GGA-PBE predicts that orthorhombic Cu$_{2}$MnGeS$_{4}$ (+4.5% [001]/[100] shear strain) (remark: doubtful: the gap is so narrow that the bands may be inverted) has a mean electron mass of 1.41 electron masses.

LDA gives ScAl3O6 [Cm] (on the lattice of GaAl3O6) a mean electron mass of 0.48 electron masses.

AM05+U predicts that Cu$_{2}$InAlO$_{4}$ [C2/m] has a mean electron mass of 0.43 electron masses.

GGA-PBEsol predicts that ScGaN$_{2}$ [R$\bar{3}$m] has a mean electron mass of 0.49 electron masses.

GGA-PBEsol gives K$_{2}$SnCSiO$_{7}$ [P2$_{1}$/m] a mean electron mass of 0.67 electron masses.

GGA-PBE predicts that RbKCa$_{2}$F$_{6}$ [Fm$\bar{3}$m] (uniaxially strained by +1% along [001]) has a mean electron mass of 0.54 electron masses.

LDA gives Cd$_{2}$ZnTe$_{3}$ [Imm2] (under biaxial strain of -3% in the (010) plane) a mean electron mass of 0.07 electron masses.

GGA-PBE predicts that ScInN2 [P3m1] has a mean electron mass of 0.20 electron masses.